compound & symmetry & method & net magnetic moment [μB per atom] \\
\hline
BiHgBaK & #129 & DFT-r2SCAN & 0.00 \\
GaZn$_{2}$CuTe$_{4}$ & #121 & r2SCANh & 0.00 \\